Relaxed structures from a DFT study of Al on Zn's site at the threading edge (a-type) dislocation in ZnO (P63mc)

They can include metastable forms and reference structures, such as a clean host or a free molecule. Learned potentials proposed many of the starting structures, and made any amorphous part.

Carriers that the clean core traps (340 O and 340 Zn atoms, charge +1, net moment 1 μB), relaxed in r2SCAN:
680
Lattice="27.3351 0 0 1.646 28.0585 -0.0001 0 0 10.4225" pbc="T T T"
Zn 9.117 9.187 0.001
Zn 19.77 11.292 0
Zn 22.88 11.286 -0.001
Zn 7.67 12.106 0.002
Zn 21.32 14.101 0.005
Zn 19.811 16.997 0.004
Zn 22.828 16.968 0.003
Zn 21.28 22.702 -0.001
Zn 21.33 19.68 0.174
O 9.132 9.234 1.943
O 6.192 9.264 1.938
O 4.573 11.996 1.949
O 24.059 20.158 1.949
O 19.634 0.175 1.979
O 23.014 0.197 1.976
O 16.255 0.255 1.978
O 26.446 0.326 1.973
O 12.83 0.442 1.978
O 2.567 0.509 1.975
O 9.401 0.632 1.983
O 6.002 0.656 1.982
O 17.958 2.924 1.974
O 21.324 2.893 1.972
O 24.706 2.942 1.972
O 14.573 3.038 1.976
O 0.797 3.077 1.973
O 11.143 3.244 1.983
O 4.253 3.284 1.982
O 7.699 3.457 1.998
O 19.664 5.641 1.969
O 22.994 5.643 1.969
O 16.332 5.715 1.971
O 26.346 5.722 1.969
O 2.407 5.888 1.972
O 12.966 5.866 1.975
O 5.869 6.194 1.991
O 9.524 6.153 1.991
O 21.327 8.443 1.965
O 18.145 8.496 1.965
O 24.513 8.492 1.963
O 15.011 8.643 1.964
O 27.656 8.643 1.961
O 3.361 8.874 1.955
O 11.97 8.854 1.958
O 19.774 11.308 1.963
O 22.876 11.302 1.962
O 25.949 11.448 1.96
O 16.706 11.46 1.962
O 1.625 11.694 1.957
O 13.694 11.688 1.959
O 10.749 11.976 1.952
O 7.67 12.121 1.955
O 21.32 14.128 1.959
O 24.363 14.243 1.956
O 18.284 14.267 1.958
O 15.291 14.526 1.958
O 27.355 14.517 1.956
O 3.012 14.773 1.955
O 12.3 14.765 1.957
O 6.096 14.922 1.959
O 9.23 14.918 1.96
O 22.808 17.015 1.951
O 19.835 17.051 1.955
O 25.757 17.334 1.953
O 16.88 17.359 1.956
O 1.431 17.569 1.957
O 13.871 17.573 1.96
O 4.516 17.716 1.96
O 10.795 17.715 1.961
O 7.657 17.764 1.962
O 21.341 19.983 2.009
O 18.579 20.187 1.953
O 27.059 20.348 1.953
O 15.563 20.367 1.957
O 2.852 20.475 1.957
O 6.046 20.545 1.961
O 9.257 20.549 1.962
O 12.443 20.485 1.96
O 21.277 22.731 2.002
O 17.782 22.925 1.983
O 24.779 22.878 1.981
O 14.355 23.133 1.972
O 28.235 23.086 1.969
O 4.291 23.224 1.967
O 10.992 23.249 1.97
O 7.647 23.279 1.968
O 19.594 25.527 1.986
O 22.967 25.503 1.985
O 26.404 25.638 1.976
O 16.161 25.712 1.979
O 2.525 25.823 1.972
O 12.734 25.904 1.976
O 5.949 25.96 1.973
O 9.341 25.988 1.975
Zn 23.055 21.826 2.548
Zn 16.241 2.139 2.592
Zn 19.634 2.055 2.592
Zn 23.025 2.078 2.591
Zn 26.448 2.208 2.59
Zn 12.815 2.328 2.593
Zn 2.567 2.392 2.592
Zn 6.011 2.547 2.596
Zn 9.378 2.525 2.596
Zn 17.982 4.795 2.594
Zn 21.329 4.764 2.594
Zn 24.685 4.814 2.593
Zn 0.74 4.948 2.593
Zn 14.619 4.91 2.594
Zn 11.197 5.115 2.6
Zn 4.188 5.152 2.6
Zn 7.693 5.357 2.606
Zn 19.721 7.503 2.6
Zn 22.934 7.505 2.6
Zn 16.535 7.57 2.6
Zn 26.129 7.576 2.599
Zn 1.922 7.704 2.597
Zn 13.417 7.69 2.599
Zn 4.934 7.895 2.597
Zn 10.398 7.87 2.598
Zn 18.191 10.348 2.604
Zn 21.323 10.294 2.604
Zn 24.46 10.344 2.603
Zn 15.12 10.495 2.6
Zn 27.54 10.495 2.599
Zn 3.213 10.723 2.591
Zn 12.113 10.706 2.593
Zn 6.153 11.091 2.608
Zn 9.17 11.065 2.61
Zn 19.756 13.15 2.605
Zn 22.88 13.143 2.604
Zn 16.695 13.31 2.598
Zn 25.956 13.296 2.597
Zn 1.612 13.55 2.591
Zn 13.705 13.546 2.593
Zn 4.601 13.838 2.602
Zn 10.715 13.82 2.603
Zn 7.662 13.96 2.61
Zn 21.311 15.954 2.608
Zn 18.245 16.107 2.597
Zn 24.398 16.079 2.596
Zn 15.29 16.384 2.594
Zn 27.353 16.374 2.592
Zn 3.024 16.625 2.598
Zn 12.283 16.618 2.599
Zn 6.101 16.774 2.603
Zn 9.211 16.77 2.604
Zn 22.784 18.831 2.604
Zn 19.867 18.875 2.609
Zn 16.998 19.217 2.592
Zn 25.636 19.189 2.59
Zn 1.329 19.429 2.591
Zn 13.963 19.433 2.594
Zn 4.467 19.577 2.593
Zn 7.652 19.626 2.596
Zn 10.832 19.576 2.595
Zn 19.484 21.894 2.554
Zn 16.021 22.196 2.572
Zn 26.55 22.167 2.565
Zn 2.625 22.334 2.578
Zn 12.647 22.345 2.583
Zn 5.981 22.413 2.586
Zn 9.312 22.416 2.588
Zn 21.276 24.622 2.59
Zn 17.834 24.801 2.587
Zn 24.716 24.75 2.585
Zn 14.402 25.009 2.588
Zn 28.175 24.96 2.584
Zn 4.268 25.1 2.586
Zn 11.017 25.123 2.59
Zn 7.65 25.153 2.59
Zn 19.574 27.419 2.591
Zn 22.973 27.392 2.591
Zn 26.405 27.523 2.589
Zn 16.146 27.599 2.59
Zn 2.526 27.705 2.588
Zn 5.961 27.843 2.59
Zn 12.719 27.789 2.591
Zn 9.341 27.869 2.594
Zn 7.652 8.382 2.775
O 22.788 18.794 4.545
O 19.634 2.071 4.581
O 23.025 2.098 4.579
O 16.241 2.156 4.582
O 26.448 2.234 4.578
O 12.813 2.349 4.585
O 2.568 2.418 4.582
O 9.381 2.533 4.592
O 6.007 2.555 4.591
O 17.984 4.811 4.576
O 21.329 4.78 4.575
O 24.684 4.834 4.574
O 14.62 4.928 4.578
O 0.74 4.971 4.576
O 11.193 5.136 4.589
O 4.195 5.177 4.588
O 7.696 5.328 4.609
O 19.721 7.511 4.568
O 22.933 7.515 4.568
O 16.535 7.575 4.567
O 26.128 7.584 4.564
O 1.922 7.71 4.56
O 13.416 7.692 4.564
O 4.923 7.899 4.554
O 10.401 7.872 4.558
O 7.645 8.078 4.609
O 18.185 10.346 4.568
O 21.322 10.296 4.569
O 24.464 10.343 4.567
O 15.109 10.487 4.566
O 27.55 10.488 4.564
O 3.224 10.723 4.559
O 12.1 10.701 4.562
O 6.174 11.041 4.556
O 9.146 11.011 4.559
O 19.751 13.143 4.566
O 22.884 13.137 4.566
O 16.68 13.296 4.563
O 25.969 13.284 4.562
O 1.626 13.54 4.562
O 13.689 13.534 4.564
O 4.618 13.814 4.561
O 10.696 13.794 4.564
O 7.661 13.931 4.564
O 21.31 15.94 4.562
O 18.232 16.085 4.557
O 24.408 16.061 4.555
O 15.285 16.371 4.564
O 27.356 16.363 4.562
O 3.031 16.609 4.565
O 12.273 16.6 4.567
O 6.104 16.757 4.567
O 9.206 16.752 4.567
O 19.85 18.829 4.551
O 17.009 19.206 4.563
O 25.62 19.182 4.56
O 1.324 19.414 4.566
O 13.967 19.417 4.569
O 4.466 19.567 4.568
O 7.652 19.618 4.569
O 10.833 19.564 4.569
O 19.449 21.909 4.596
O 23.104 21.859 4.597
O 16.008 22.193 4.58
O 26.568 22.169 4.576
O 2.63 22.336 4.573
O 12.644 22.345 4.576
O 5.981 22.416 4.573
O 9.312 22.419 4.574
O 21.275 24.602 4.602
O 17.831 24.816 4.588
O 24.72 24.772 4.586
O 14.401 25.023 4.581
O 28.176 24.98 4.578
O 4.267 25.116 4.576
O 11.017 25.136 4.579
O 7.65 25.167 4.577
O 19.574 27.427 4.588
O 22.972 27.402 4.587
O 26.406 27.547 4.581
O 16.145 27.619 4.584
O 2.526 27.731 4.579
O 12.719 27.805 4.584
O 5.959 27.861 4.581
O 9.34 27.884 4.584
Zn 19.633 0.19 5.2
Zn 23.012 0.215 5.196
Zn 16.256 0.271 5.197
Zn 26.446 0.352 5.194
Zn 2.567 0.533 5.194
Zn 12.828 0.461 5.196
Zn 9.4 0.641 5.197
Zn 6 0.665 5.196
Zn 17.958 2.937 5.196
Zn 21.324 2.906 5.196
Zn 24.705 2.958 5.193
Zn 0.798 3.097 5.191
Zn 14.573 3.051 5.194
Zn 4.256 3.303 5.191
Zn 11.14 3.259 5.193
Zn 7.698 3.436 5.197
Zn 19.663 5.644 5.194
Zn 22.995 5.647 5.193
Zn 16.328 5.715 5.189
Zn 26.35 5.724 5.186
Zn 2.423 5.888 5.173
Zn 12.953 5.863 5.178
Zn 5.913 6.222 5.154
Zn 9.489 6.167 5.16
Zn 21.326 8.434 5.202
Zn 18.146 8.485 5.202
Zn 24.512 8.482 5.2
Zn 15.015 8.627 5.2
Zn 27.651 8.628 5.198
Zn 11.981 8.843 5.199
Zn 3.346 8.868 5.197
Zn 6.199 9.224 5.209
Zn 9.117 9.187 5.213
Zn 19.77 11.292 5.211
Zn 22.88 11.286 5.21
Zn 16.697 11.443 5.205
Zn 25.957 11.432 5.205
Zn 1.628 11.684 5.198
Zn 13.69 11.676 5.2
Zn 4.583 11.978 5.201
Zn 10.737 11.954 5.203
Zn 7.67 12.106 5.213
Zn 21.32 14.102 5.217
Zn 18.265 14.242 5.208
Zn 24.379 14.22 5.208
Zn 15.276 14.514 5.198
Zn 27.369 14.508 5.197
Zn 3.025 14.761 5.202
Zn 12.286 14.751 5.203
Zn 6.1 14.916 5.209
Zn 9.224 14.911 5.21
Zn 19.811 16.997 5.216
Zn 22.828 16.968 5.215
Zn 25.768 17.333 5.197
Zn 16.867 17.354 5.198
Zn 1.44 17.563 5.203
Zn 13.86 17.565 5.205
Zn 4.52 17.715 5.207
Zn 10.789 17.713 5.209
Zn 7.656 17.766 5.209
Zn 18.58 20.19 5.204
Zn 24.049 20.161 5.203
Zn 15.562 20.369 5.204
Zn 27.057 20.354 5.201
Zn 2.85 20.483 5.203
Zn 12.443 20.49 5.205
Zn 6.045 20.555 5.204
Zn 9.257 20.557 5.205
Zn 21.279 22.702 5.21
Zn 17.776 22.945 5.205
Zn 24.784 22.902 5.204
Zn 28.234 23.109 5.197
Zn 4.29 23.244 5.197
Zn 14.356 23.15 5.199
Zn 7.646 23.296 5.199
Zn 10.994 23.265 5.199
Zn 19.596 25.534 5.201
Zn 22.963 25.51 5.201
Zn 16.159 25.733 5.198
Zn 26.405 25.664 5.197
Zn 2.525 25.849 5.195
Zn 12.733 25.922 5.197
Zn 5.948 25.979 5.196
Zn 9.34 26.004 5.197
Zn 21.331 19.68 5.382
O 6.192 9.264 7.149
O 19.634 0.175 7.19
O 23.014 0.197 7.187
O 16.255 0.255 7.189
O 26.446 0.326 7.185
O 12.83 0.442 7.19
O 2.567 0.509 7.186
O 9.401 0.632 7.194
O 6.002 0.656 7.193
O 17.958 2.924 7.185
O 21.324 2.893 7.184
O 24.706 2.942 7.183
O 14.573 3.038 7.187
O 0.797 3.077 7.184
O 11.143 3.244 7.194
O 4.253 3.284 7.193
O 7.699 3.457 7.209
O 19.664 5.641 7.181
O 22.994 5.643 7.18
O 16.332 5.715 7.182
O 26.345 5.722 7.18
O 2.407 5.888 7.184
O 12.966 5.866 7.186
O 5.869 6.194 7.202
O 9.524 6.153 7.202
O 21.327 8.443 7.176
O 18.145 8.496 7.176
O 24.513 8.492 7.175
O 15.011 8.643 7.175
O 27.656 8.643 7.173
O 3.361 8.874 7.166
O 11.97 8.854 7.17
O 9.132 9.234 7.154
O 19.774 11.308 7.174
O 22.876 11.302 7.173
O 25.949 11.448 7.171
O 16.706 11.46 7.173
O 1.625 11.694 7.168
O 13.694 11.688 7.17
O 4.573 11.996 7.16
O 10.749 11.976 7.163
O 7.67 12.121 7.167
O 21.32 14.129 7.171
O 24.363 14.243 7.167
O 18.284 14.267 7.169
O 15.291 14.526 7.169
O 27.355 14.517 7.167
O 3.012 14.773 7.166
O 12.3 14.765 7.169
O 6.096 14.922 7.17
O 9.23 14.918 7.171
O 22.808 17.017 7.163
O 19.835 17.052 7.166
O 25.757 17.333 7.164
O 16.88 17.359 7.167
O 1.431 17.569 7.169
O 13.871 17.573 7.171
O 4.516 17.716 7.171
O 10.795 17.715 7.172
O 7.657 17.764 7.173
O 21.341 19.984 7.217
O 18.579 20.187 7.164
O 24.06 20.157 7.16
O 27.058 20.348 7.164
O 15.563 20.367 7.168
O 2.851 20.475 7.169
O 6.046 20.545 7.172
O 9.257 20.549 7.173
O 12.443 20.485 7.172
O 21.277 22.732 7.213
O 17.781 22.925 7.194
O 24.778 22.879 7.192
O 14.355 23.133 7.184
O 28.235 23.086 7.18
O 4.291 23.224 7.178
O 10.992 23.249 7.181
O 7.647 23.279 7.179
O 19.594 25.527 7.197
O 22.967 25.503 7.196
O 26.404 25.638 7.187
O 16.161 25.712 7.19
O 2.524 25.822 7.183
O 12.734 25.904 7.187
O 5.949 25.96 7.184
O 9.341 25.988 7.186
Zn 16.241 2.139 7.803
Zn 19.634 2.055 7.803
Zn 23.025 2.079 7.802
Zn 26.448 2.208 7.802
Zn 12.815 2.328 7.804
Zn 2.568 2.392 7.803
Zn 6.011 2.547 7.807
Zn 9.378 2.525 7.807
Zn 17.982 4.795 7.805
Zn 21.329 4.764 7.805
Zn 24.685 4.814 7.804
Zn 0.74 4.948 7.804
Zn 14.619 4.91 7.805
Zn 11.197 5.115 7.811
Zn 4.188 5.152 7.811
Zn 7.693 5.357 7.817
Zn 19.721 7.503 7.811
Zn 22.934 7.505 7.811
Zn 16.535 7.57 7.811
Zn 26.129 7.576 7.81
Zn 1.922 7.704 7.808
Zn 13.417 7.69 7.81
Zn 4.934 7.895 7.808
Zn 10.398 7.87 7.81
Zn 18.191 10.348 7.815
Zn 21.323 10.294 7.816
Zn 24.46 10.344 7.814
Zn 15.12 10.495 7.811
Zn 27.54 10.495 7.81
Zn 3.213 10.723 7.803
Zn 12.113 10.706 7.804
Zn 6.153 11.091 7.819
Zn 9.17 11.065 7.821
Zn 22.88 13.143 7.816
Zn 19.756 13.15 7.816
Zn 16.695 13.31 7.809
Zn 25.955 13.296 7.808
Zn 1.612 13.55 7.803
Zn 13.705 13.546 7.804
Zn 4.601 13.838 7.813
Zn 10.715 13.82 7.814
Zn 7.662 13.96 7.821
Zn 21.311 15.955 7.819
Zn 18.245 16.108 7.808
Zn 24.398 16.079 7.807
Zn 15.29 16.384 7.805
Zn 27.354 16.373 7.804
Zn 3.024 16.625 7.809
Zn 12.283 16.618 7.81
Zn 6.101 16.774 7.814
Zn 9.211 16.77 7.815
Zn 22.784 18.833 7.816
Zn 19.868 18.876 7.82
Zn 16.999 19.217 7.803
Zn 25.636 19.188 7.802
Zn 1.329 19.429 7.802
Zn 13.964 19.433 7.805
Zn 4.467 19.577 7.805
Zn 7.652 19.626 7.807
Zn 10.832 19.576 7.807
Zn 23.057 21.829 7.759
Zn 19.484 21.895 7.766
Zn 16.021 22.196 7.783
Zn 26.551 22.167 7.776
Zn 2.625 22.334 7.79
Zn 12.647 22.345 7.795
Zn 5.981 22.413 7.797
Zn 9.312 22.416 7.799
Zn 21.276 24.622 7.801
Zn 17.834 24.802 7.798
Zn 24.716 24.752 7.796
Zn 14.402 25.009 7.799
Zn 28.175 24.96 7.795
Zn 4.268 25.1 7.797
Zn 11.017 25.123 7.802
Zn 7.65 25.153 7.801
Zn 19.574 27.419 7.802
Zn 22.973 27.392 7.802
Zn 26.405 27.523 7.8
Zn 16.146 27.599 7.801
Zn 2.526 27.705 7.799
Zn 5.961 27.843 7.801
Zn 12.719 27.789 7.803
Zn 9.341 27.869 7.806
Zn 7.652 8.382 7.986
O 19.634 2.072 9.792
O 23.025 2.098 9.79
O 16.241 2.156 9.793
O 26.448 2.234 9.789
O 12.813 2.349 9.796
O 2.568 2.418 9.794
O 9.381 2.533 9.803
O 6.007 2.555 9.802
O 17.984 4.811 9.787
O 21.329 4.78 9.786
O 24.684 4.834 9.785
O 14.62 4.928 9.79
O 0.74 4.971 9.787
O 11.193 5.136 9.8
O 4.195 5.177 9.799
O 7.696 5.328 9.82
O 19.721 7.511 9.779
O 22.933 7.515 9.779
O 16.535 7.575 9.778
O 26.128 7.584 9.776
O 1.922 7.71 9.771
O 13.416 7.692 9.775
O 4.923 7.899 9.765
O 10.401 7.872 9.769
O 7.645 8.078 9.821
O 18.185 10.346 9.779
O 21.323 10.296 9.78
O 24.464 10.343 9.778
O 15.109 10.487 9.777
O 27.55 10.488 9.775
O 3.224 10.723 9.771
O 12.1 10.701 9.773
O 6.174 11.041 9.767
O 9.146 11.011 9.771
O 19.751 13.143 9.778
O 22.884 13.137 9.777
O 16.68 13.296 9.774
O 25.969 13.285 9.773
O 1.626 13.54 9.773
O 13.689 13.534 9.775
O 4.618 13.814 9.772
O 10.696 13.794 9.775
O 7.661 13.931 9.776
O 21.31 15.939 9.773
O 18.232 16.085 9.768
O 24.408 16.061 9.766
O 15.285 16.371 9.775
O 27.356 16.363 9.773
O 3.031 16.609 9.776
O 12.273 16.6 9.778
O 6.104 16.757 9.778
O 9.206 16.752 9.779
O 19.85 18.83 9.762
O 22.788 18.794 9.757
O 17.009 19.206 9.774
O 25.619 19.182 9.771
O 1.324 19.414 9.777
O 13.967 19.417 9.78
O 4.466 19.567 9.779
O 7.652 19.618 9.78
O 10.833 19.564 9.781
O 19.449 21.91 9.807
O 23.104 21.86 9.808
O 16.009 22.193 9.791
O 26.567 22.169 9.787
O 2.629 22.336 9.784
O 12.644 22.345 9.787
O 5.981 22.417 9.784
O 9.312 22.419 9.786
O 21.275 24.602 9.814
O 17.831 24.816 9.799
O 24.72 24.772 9.797
O 14.401 25.022 9.792
O 28.176 24.98 9.789
O 4.267 25.116 9.787
O 11.017 25.136 9.79
O 7.65 25.167 9.789
O 19.574 27.427 9.8
O 22.972 27.402 9.799
O 26.406 27.548 9.792
O 16.145 27.619 9.795
O 2.526 27.73 9.79
O 12.719 27.805 9.795
O 5.959 27.861 9.792
O 9.34 27.884 9.795
Zn 19.633 0.19 10.411
Zn 23.012 0.215 10.407
Zn 16.256 0.271 10.408
Zn 26.446 0.352 10.405
Zn 2.567 0.533 10.406
Zn 12.828 0.461 10.407
Zn 9.4 0.641 10.408
Zn 6 0.665 10.408
Zn 17.958 2.937 10.408
Zn 21.324 2.906 10.408
Zn 24.705 2.958 10.404
Zn 0.798 3.097 10.402
Zn 14.573 3.051 10.405
Zn 4.256 3.303 10.403
Zn 11.14 3.259 10.404
Zn 7.698 3.436 10.408
Zn 19.663 5.644 10.405
Zn 22.995 5.647 10.404
Zn 16.328 5.715 10.401
Zn 26.35 5.724 10.397
Zn 2.423 5.888 10.384
Zn 12.953 5.863 10.389
Zn 5.913 6.222 10.366
Zn 9.489 6.167 10.372
Zn 21.326 8.434 10.413
Zn 18.146 8.485 10.413
Zn 24.512 8.482 10.412
Zn 15.015 8.627 10.411
Zn 27.651 8.628 10.409
Zn 11.981 8.843 10.41
Zn 3.346 8.868 10.408
Zn 6.199 9.224 10.42
Zn 16.697 11.443 10.416
Zn 25.957 11.432 10.416
Zn 1.628 11.684 10.41
Zn 13.69 11.676 10.411
Zn 4.583 11.978 10.412
Zn 10.737 11.954 10.414
Zn 18.266 14.242 10.419
Zn 24.379 14.22 10.419
Zn 15.276 14.514 10.41
Zn 27.369 14.508 10.409
Zn 3.025 14.761 10.413
Zn 12.286 14.751 10.415
Zn 6.1 14.916 10.42
Zn 9.224 14.911 10.421
Zn 25.767 17.334 10.408
Zn 16.867 17.354 10.409
Zn 1.44 17.563 10.415
Zn 13.86 17.565 10.416
Zn 4.52 17.715 10.418
Zn 10.788 17.713 10.42
Zn 7.656 17.766 10.42
Zn 18.58 20.19 10.416
Zn 24.049 20.161 10.416
Zn 15.562 20.369 10.415
Zn 27.057 20.354 10.412
Zn 2.85 20.483 10.414
Zn 12.443 20.49 10.417
Zn 6.045 20.555 10.415
Zn 9.257 20.557 10.416
Zn 17.776 22.945 10.416
Zn 24.784 22.902 10.416
Zn 28.234 23.109 10.408
Zn 4.289 23.244 10.408
Zn 14.356 23.15 10.411
Zn 7.646 23.296 10.41
Zn 10.994 23.265 10.411
Zn 19.596 25.534 10.412
Zn 22.963 25.51 10.412
Zn 16.159 25.733 10.41
Zn 26.405 25.664 10.409
Zn 2.524 25.849 10.407
Zn 12.733 25.922 10.409
Zn 5.948 25.979 10.407
Zn 9.34 26.004 10.409
